Computed values

1. InGaZnO4 (P2/m), Co on Ga's site, Ga and Zn ordered in rows, charge -1, spin 3/2, about Cs symmetry, nucleus: Co with 5 O at 2.00 to 2.26 Å, part of the defect and with the most spin: HSE06 hybrid DFT (remark: transition-metal guests' couplings missed their lab check; the orbital term is left out, and may be large) principal ⁵⁹Co hyperfine value (smallest in size) -144 MHz, principal ⁵⁹Co hyperfine value (middle in size) -146 MHz, principal ⁵⁹Co hyperfine value (largest in size) -182 MHz, core-polarization part of the isotropic ⁵⁹Co hyperfine coupling -232 MHz
2. α-Al2O3 (R-3c), Co on Al's site, charge -1, spin 3/2, about C3 symmetry, nucleus: Co with 6 O at 1.97 to 2.14 Å, part of the defect and with the most spin: HSE06 hybrid DFT (remark: transition-metal guests' couplings missed their lab check; the orbital term is left out, and may be large) principal ⁵⁹Co hyperfine value (smallest in size) -113 MHz, principal ⁵⁹Co hyperfine value (middle in size) -185 MHz, principal ⁵⁹Co hyperfine value (largest in size) -185 MHz, core-polarization part of the isotropic ⁵⁹Co hyperfine coupling -230 MHz